First-principles data

With PBE+D3(BJ), we obtain for SnAsF (P3m1) a lattice parameter along the a axis of 3.979 Å, a c of 4.684 Å, a crystallographic density D_x of 5.499 g cm⁻³ and an average nearest-neighbor distance ⟨d_NN⟩ of 2.605 Å.